Simulation summary

Crystal & Symmetry & Case & Theory & Remark & Result \\
\hline
In3SbSe2 & I4/mmm & +1.6% uniaxial strain along [110] & HSE06 hybrid DFT & - & mean density of states in a window of roughly ±0.2 eV centred on E_F 0.268 states/eV per atom; E_strained − E_unstrained 1.269 meV per atom; σ (uniaxial, tension positive) 1.231 GPa \\
RuPd & P-3m1 & - & GGA-PBEsol & - & mean density of states in a window of roughly ±0.2 eV centred on E_F 1.159 states/eV per atom; mean carrier speed at the Fermi energy 3.722 10⁵ m/s; unscreened plasma energy averaged over polarisation directions 6.563 eV; unscreened plasma energy in the basal plane 6.943 eV; Drude plasma energy ħω_p along the c axis 5.728 eV; bulk resistivity × MFP, directional mean 5.925 10⁻¹⁶ Ω m² \\
orthorhombic Y2Ir2In & Immm & - & HSE06 hybrid DFT & - & mean density of states in a window of roughly ±0.2 eV centred on E_F 0.454 states/eV per atom; isotropic shear modulus μ (Hill approximation) 41.29 GPa; Hill Young's modulus E_H 111.6 GPa; Poisson's ratio (Voigt–Reuss–Hill average) 0.351; longitudinal wave speed c_L in a polycrystal 4.132 km s⁻¹; isotropic aggregate V_S 1.979 km s⁻¹ \\
tetragonal Ca2Rh & I4/mcm & - & BEEF-vdW & - & mean density of states in a window of roughly ±0.2 eV centred on E_F 0.603 states/eV per atom \\
tetragonal VIrAl2 & P4/mmm & - & GGA-PBEsol & - & mean density of states in a window of roughly ±0.2 eV centred on E_F 0.772 states/eV per atom; mean carrier speed at the Fermi energy 3.596 10⁵ m/s; isotropic shear modulus μ (Hill approximation) 74.50 GPa; Hill Young's modulus E_H 198.1 GPa; elastic stiffness constant C11 290.6 GPa; elastic stiffness constant C12 140.7 GPa \\
trigonal HfNbSi2C4 & P3m1 & -2.25% biaxial strain in the (0001) plane & GGA-PBEsol & - & mean density of states in a window of roughly ±0.2 eV centred on E_F 0.390 states/eV per atom; E_strained − E_unstrained 14.46 meV per atom; mean in-plane stress σ_∥ (positive = tensile) -8.492 GPa \\
tetragonal ZnNi2Ga & P4/mmm & - & WC & - & mean density of states in a window of roughly ±0.2 eV centred on E_F 0.544 states/eV per atom; mean carrier speed at the Fermi energy 5.149 10⁵ m/s \\
cubic MgTiCuZn & F-43m & +3% biaxial strain in the (110) plane, other dimensions held & r2SCAN meta-GGA & - & mean density of states in a window of roughly ±0.2 eV centred on E_F 0.524 states/eV per atom; mean carrier speed at the Fermi energy 4.256 10⁵ m/s; E_strained − E_unstrained 19.62 meV per atom; mean in-plane stress σ_∥ (positive = tensile) 6.408 GPa \\
tetragonal ordered ZrIn0.5Al0.5 & P4/mmm & +1% biaxial strain in the (100) plane, other dimensions held & HSE06 hybrid DFT & - & mean density of states in a window of roughly ±0.2 eV centred on E_F 0.513 states/eV per atom; mean carrier speed at the Fermi energy 5.189 10⁵ m/s; E_strained − E_unstrained 3.233 meV per atom; mean in-plane stress σ_∥ (positive = tensile) 2.459 GPa \\
AlGeS2 & R-3m & on the lattice of AlSnS2 & SCAN & doubtful: the average over energy may be far from the value at the Fermi level itself, and can even change the other way & mean density of states in a window of roughly ±0.2 eV centred on E_F 0.333 states/eV per atom \\
orthorhombic Nb5Ir & Cmmm & - & r²SCAN+SOC & - & mean density of states in a window of roughly ±0.2 eV centred on E_F 0.541 states/eV per atom \\
orthorhombic Y2ZnAl & Imm2 & - & WC & - & mean density of states in a window of roughly ±0.2 eV centred on E_F 0.863 states/eV per atom; mean carrier speed at the Fermi energy 2.762 10⁵ m/s \\